Calculated properties

| formula | space group | system | theory | cell spin magnetic moment [μ_B] | largest local magnetic moment (spin contribution) [μ_B] |
|---|---|---|---|---|---|
| VPd3 | Pm-3m | Ce substituting for V, 1 in 8 | DFT (LDA) | 8.146 | 1.318 |